First-principles data

Calculations on BaGa4Al3 in P4/mmm, no. 123 with r2SCAN meta-GGA yield a width of hyperbolic range of 0.00 eV and a mean interband ε2 from 800 to 2500 nm of 44.

Calculations on Hf2Al3 in Fdd2 with r2SCAN meta-GGA yield a formation energy of -0.48 eV per atom.

Calculations on Hf5Ru4Au in P4/mmm, no. 123 with r2SCAN meta-GGA yield an electrons per atom (filled shells, Hf 5d) of 2.9, a band centre from the Fermi level (filled shells, Hf 5d) of -3.00 eV, an electrons per atom (filled shells, Ru 4d) of 7.4, a band centre from the Fermi level (filled shells, Ru 4d) of -2.90 eV, an electrons per atom (filled shells, Au 5d) of 9.5 and a band centre from the Fermi level (filled shells, Au 5d) of -5.43 eV.

With r²SCAN+U, we obtain for Cr2ReO6 in P42/mnm, no. 136 a mean Bader basin volume (Cr) of 7.6 Å³, a mean Bader basin volume (Re) of 9.4 Å³ and a mean Bader basin volume (O) of 11.3 Å³.

Calculations on ScRuSbO6 in P42nm, no. 102 with r²SCAN shifted to the HSE06 gap yield a refractive index at long wavelengths of 2.26, an electronic permittivity of 5.10, a refractive index at 589 nm of 2.38, a birefringence at long wavelengths of 0.170, a birefringence at 589 nm of 0.212 and an onset of direct absorption at 1 per μm of 2.50 eV.

With r²SCAN+rVV10, we obtain for C15H15FN4O2S2 in P-1, no. 2 an energy above hull of 295 meV/atom, a cohesive energy of 4.81 eV/atom and a density of 1.54 g/cm³.

With r²SCAN+rVV10, we obtain for BaCa2PuCl8 in P2/m an energy above hull of 95 meV/atom, a cohesive energy of 4.39 eV/atom, a density of 3.42 g/cm³ and a formation energy with spin-orbit coupling of -2.624 eV/atom.

With r²SCAN+U, we obtain for AgNi3O2F6 in P-3m1 a magnetisation of 0.23 T and a spin polarisation at Fermi level of 100 %.

Calculations on La2VRh3As4 in P-4m2, no. 115 with r2SCAN meta-GGA yield a resistivity times mean free path along worst axis of 75.0 ×10⁻¹⁶ Ω m².

Calculations on Ca5Zn2Al in I4/mcm with r2SCAN meta-GGA yield an electrons per atom (filled shells, Zn 3d) of 10, a band centre from the Fermi level (filled shells, Zn 3d) of -7.33 eV, an electrons per atom (filled shells, Al 3p) of 3.7 and a band centre from the Fermi level (filled shells, Al 3p) of -1.04 eV.

With r2SCAN meta-GGA, we obtain for Mn3Sn2Se2 in R-3m a states at the Fermi level of 0.43 per eV per atom.

Calculations on Sc5RhPd2 in Pbam with r2SCAN meta-GGA yield a formation energy of -0.73 eV per atom.

Calculations on BaCe2CoN4 in Cmcm with r2SCAN meta-GGA yield a mean electron effective mass of 11.00 electron masses.

Calculations on SmRh2Ge2 in I4/mmm, no. 139 with r2SCAN meta-GGA yield a formation energy of -0.97 eV per atom.

With r²SCAN+rVV10, we obtain for Ca3YSb2 in Immm, no. 71 a unscreened plasma energy of free electrons of 2.26 eV, a least unscreened plasma energy over polarisations of 0.82 eV, a lowest plasmon of 12.24 eV, a sunlight absorbed by an opaque piece of 67 %, a daylight through a 10 nm film of 46 % and a width of hyperbolic range of 0.00 eV.

With r2SCAN meta-GGA, we obtain for Ti5Ta5Mo2 in C2/m, no. 12 a field gradient Vzz (Mo) of -1.46 ×10²¹ V/m², a field gradient's asymmetry (Mo) of 0.64, a quadrupole coupling size (Mo) of 0.774 MHz and a highest NQR line (Mo) of 0.217 MHz.

With r2SCAN meta-GGA, we obtain for Ba6Fe8S15 in I4/m, no. 87 a bulk modulus of 46 GPa.

With r²SCAN+U+rVV10, we obtain for (NH4)2Fe3(P2O7)2·2H2O in P21/c, no. 14 a formation energy of -1.61 eV per atom.

With r2SCAN meta-GGA, we obtain for Ba2LaNbO6 in R-3, no. 148 a formation energy of -3.29 eV per atom.

Calculations on Ca3H5Cl in Cmcm with r2SCAN meta-GGA yield a mean Bader basin volume (Ca) of 13.3 Å³, a mean Bader basin volume (H) of 10.9 Å³ and a mean Bader basin volume (Cl) of 29.1 Å³.

Calculations on RbMnH3 in P63/mmc, no. 194 with r2SCAN meta-GGA yield a field gradient Vzz (Rb) of 2.71 ×10²¹ V/m², a field gradient's asymmetry (Rb) of 0.01, a quadrupole coupling size (Rb) of 8.76 MHz, a highest NQR line (Rb) of 4.38 MHz, a field gradient Vzz (Mn) of -3.63 ×10²¹ V/m² and a field gradient's asymmetry (Mn) of 0.01.

Calculations on C10H16N6S in P-1, no. 2 with HSE06 hybrid DFT yield a calculated least direct gap of 3.80 eV and a calculated band gap with spin-orbit coupling of 3.77 eV.

With r2SCAN meta-GGA, we obtain for CaAg2F5 in Pbcn, no. 60 a site moments (Ag) of 0.31 μB.

Calculations on C21H17N in P-1 with HSE06 hybrid DFT yield a calculated least direct gap of 2.84 eV and a calculated band gap with spin-orbit coupling of 2.84 eV.

Calculations on Ti2Nb3Si4 in P21/c with r2SCAN meta-GGA (remark: metallic, and in good metals electrons carry most of the heat) yield a bulk over shear modulus of 1.65, a longitudinal sound speed of 7.44 km/s, a transverse sound speed of 4.30 km/s, a mean sound speed of 4.78 km/s, a Debye temperature of 568 K and a minimum lattice thermal conductivity of 1.4 W/(m K).

Calculations on Sc6AuP2Se3 in C2/m, no. 12 with r2SCAN meta-GGA yield a resistivity times mean free path along worst axis of 35.7 ×10⁻¹⁶ Ω m².

Calculations on Y2Rh2Ge in C2/c, no. 15 with r2SCAN meta-GGA (remark: metallic, and in good metals electrons carry most of the heat) yield a bulk over shear modulus of 3.33, a longitudinal sound speed of 4.55 km/s, a transverse sound speed of 2.11 km/s, a mean sound speed of 2.37 km/s, a Debye temperature of 261 K and a minimum lattice thermal conductivity of 0.67 W/(m K).

With r2SCAN meta-GGA, we obtain for Li3TlPa4S12 in Im-3 a formation energy of -1.60 eV per atom.

Calculations on ordered Rb0.5K0.5NaO in P-3m1, no. 164 with r2SCAN meta-GGA yield an electron density of states mass of 0.37 m_e, an effective density of conduction states at 300 K of 5.7e+18 per cm³, a distance to the next conduction band of 2.41 eV, a hole mass of 4.0 m_e, a hole density of states mass of 4.0 m_e and an effective density of valence states at 300 K of 2e+20 per cm³.

With r2SCAN meta-GGA, we obtain for NiPtO2 in R-3m, no. 166 a mean spins with what they induce (Ni) of 1.01 μB.

With r²SCAN shifted to the HSE06 gap, we obtain for La6Sb4O12Te3 in Fd-3m, no. 227 a refractive index at long wavelengths of 2.60, an electronic permittivity of 6.78, a refractive index at 589 nm of 2.87, an onset of direct absorption at 1 per μm of 1.62 eV, a calculated onset above band gap of 0.50 eV and an onset of direct absorption at 10 per μm of 2.55 eV.

Calculations on ZrNbNiSi2 in C2/m with r2SCAN meta-GGA yield a bulk modulus of 186 GPa.